Computed values

1. (10-10) La3ZnIn2 surface (space group P-3m1), 9.4 Å film: r²SCAN+D3(BJ)+SOC electron work function 3.13 eV
2. (11-20) Co2NiSi3 surface (space group P-3m1), 7.8 Å film: DFT-LDA electron work function 5.07 eV
3. (0001) Mn2Ga2Si surface (space group P-3m1), 14.9 Å film: WC electron work function 4.41 eV
4. (100) TiTa2Ge2 surface (space group P4/mbm), 13.4 Å film: r²SCAN+SOC electron work function 4.32 eV
5. (110) Mg4Sc3Ag surface (space group P4/mmm), 4.9 Å film: HSE electron work function 3.63 eV
6. (10-11) Pt3Ag2 surface (space group R-3m), 9.6 Å film: HSE electron work function 4.92 eV
7. NiFe2Se4, (001) film, about 10 Å thick: GGA-PBEsol electron work function 4.93 eV
8. Sr2CuGe2, (010) film, about 9 Å thick (on the ordered crystal's own axes), with Ba for the outermost Sr: HSE electron work function 2.61 eV